Ag8Cd3Sn4VSe12S4 (Cm) by r2SCAN+rVV10 => incompressibility 53 GPa
orthorhombic SnSe<sub>2</sub> (111) surface (Fdd2, no. 43) by band alignment in G0W0 (on r2SCAN's bands) => IP (G0W0) 7.14 eV, electron affinity χ at the G_0W_0 level 4.34 eV, CBM energy above the H⁺/H₂ redox level at pH 7 (G₀W₀) -0.31 eV, hole driving force for water oxidation (G0W0, pH 7) 1.89 eV, limiting driving force for water splitting at pH 7 on the most stable surface (G0W0) -0.31 eV [experimental value: SnSe2 (P-3m1): electron affinity = 5.18 eV (n-type)]
BaZnGaF7 (P21/c) by r²SCAN => ρ<sub>calc</sub> 5.14 g/cm3, signed distance to the hull of all other phases (positive above) -4 meV atom⁻¹, cohesion energy 4.50 eV per atom
orthorhombic CaY<sub>2</sub>S<sub>4</sub> (Pnma, no. 62) by HSE => heat of formation -2.3 eV per atom
hexagonal Li<sub>2</sub>CaAu<sub>3</sub> (P6<sub>3</sub>/mmc, no. 194), V<sub>Ca</sub> (q = 0) defect, at the Ca-rich extreme by r²SCAN => defect formation energy 2.5 eV
La2Cu2Ag (Cmmm), (010) surface by r²SCAN => vacuum work function 3.5 eV
trigonal Bi<sub>4</sub>GeSe<sub>7</sub> (P-3m1, no. 164), Cl<sub>i</sub> defect by r2SCAN+rVV10, against HSE06's band edges => donor transition level below the conduction band minimum 0.38 eV, acceptor level above the VBM 0.47 eV, distance of the deepest charge transition level from the closer band edge 0.38 eV
monoclinic MgZnGa (C2/m, no. 12) by r²SCAN => ρ<sub>calc</sub> 5.05 g/cm3, signed distance to the hull of all other phases (positive above) 37 meV atom⁻¹, cohesion energy 2.13 eV per atom, electronic density of states at the Fermi level N(E<sub>F</sub>) 0.27 per eV per atom